Q: What does ωB97X-D3(BJ) give for gaseous Pt(CH3N(CH3)NH)(CH3)(cod) (cod: 1,5-cyclooctadiene)?
A: The dipole moment is 2.69 D.